| Formula | Space group | Method | Remark | Enthalpy of formation [eV/atom] | experimental value |
|---|---|---|---|---|---|
| ordered Ta0.5Nb1.5CSb | P3m1 | DFT-PBEsol | - | -0.48 | - |
| Pd5PtCu2 | I4/mmm | DFT-PBEsol | - | -0.07 | - |
| BaTa2Se6 | P-31m | DFT-PBEsol | - | -0.91 | - |
| V2Fe | Cmcm | OFR2 | doubtful: it includes the strain energy of another functional's geometry | -0.14 | - |
| Ta2CoNi3 | R-3m | mBEEF | - | -0.21 | - |
| zinc orthosilicate phase II | - | MACE-MPA-0 (machine-learned potential) | - | -2.17 | Zn2SiO4 (R-3): formation enthalpy = -1636.7 kJ/mol (298 K) |
| Sn2PtWS3Se5 | Pm | rev-vdW-DF2 | doubtful: it includes the strain energy of another functional's geometry | -0.35 | - |
| manganese(II) niobate | C2/m | DFT-r2SCAN | - | -2.71 | - |